[r2SCAN] α-Al2O3 (R-3c), interstitial Al, net spin 1 μB at charge 0 and 0 μB at charge -1, in a metastable form at charge -1 (remark: such values missed their lab check): E_rel (q = 0, from the q = -1 geometry) = 1.46 eV, Huang–Rhys factor S for relaxation in charge state 0 from the geometry of charge state -1 = 28, effective phonon energy at charge 0, 0/-1 configuration coordinate = 43 meV, effective phonon energy at charge -1, 0/-1 configuration coordinate = 46 meV
[HSE06] 3C-SiC (F-43m), B on C's site, net spin 1 μB at charge 0 and 0 μB at charge -1 (remark: such values missed their lab check): E_rel (q = 0, from the q = -1 geometry) = 0.34 eV, Huang–Rhys factor S for relaxation in charge state 0 from the geometry of charge state -1 = 4.8, effective phonon energy at charge 0, 0/-1 configuration coordinate = 63 meV, E_rel (q = -1, from the q = 0 geometry) = 0.43 eV, Huang–Rhys factor S for relaxation in charge state -1 from the geometry of charge state 0 = 5.4, effective phonon energy at charge -1, 0/-1 configuration coordinate = 74 meV